First-principles data

W(CO)6 adsorbate on non-crystalline SiO2 with an areal density of 4.1 OH groups per nm², associative (non-dissociative) adsorption at 0.69 nm⁻² by r²SCAN+rVV10 (remark: one small patch, and a learned potential made the glass; the surface is metastable, as it has a lower form) -> smallest H-acceptor separation among surface-donated O-H···O hydrogen bonds 1.89 Å, largest change in tungsten-carbon bond length on adsorption -0.048 Å, largest change in carbon-oxygen bond length on adsorption 0.020 Å